Computed values

orthorhombic potassium acid fluoride [Pnnm, orthorhombic] | r2SCAN | computed energy band gap 7.6 eV